DFT results

Formula; Space group; System; Functional; Result
ordered LiMg₀.₅Hg₀.₅F₃; R3, no. 146; -; PBEsol; static dielectric constant 9.5
CsBrF₂; R3̄m, no. 166; -; LDA; "mean electronic relative permittivity 2.729; long-wavelength refractive index (mean over directions) 1.652; birefringence (extraordinary less ordinary index) 0.217"
Y₂AlN₃; Immm, no. 71; under biaxial strain of +0.8% in the (010) plane; HSE06; calculated smallest direct gap 2.277 eV
rhombohedral KNbO3; R3m; +1.6% biaxial strain in the (11-20) plane; PBEsol; calculated band gap 2.16 eV
SrTiSi2O7; Cmcm; +1.5% uniaxial strain along [001], other dimensions held; evGW0@r²SCAN; calculated band gap 7.57 eV
ordered Sc₀.₅Ga₀.₂₅Al₀.₂₅N; P2/m, no. 10; +2% uniaxial strain parallel to [100]; r2SCAN; "lattice constant a 5.358 Å; lattice constant b 3.058 Å; lattice constant c 5.366 Å; density 4.909 g/cm³; mean distance to the nearest neighbour 2.130 Å; shortest distance from Sc to its first shell of neighbours 2.196 Å"
SrCN₂; C2/m, no. 12; -; r2SCAN; elastic Debye temperature 266.5 K
ordered In₀.₂₅Ga₀.₇₅As₀.₅P₀.₅; Amm2, no. 38; -; PBEsol; calculated band gap 0.40 eV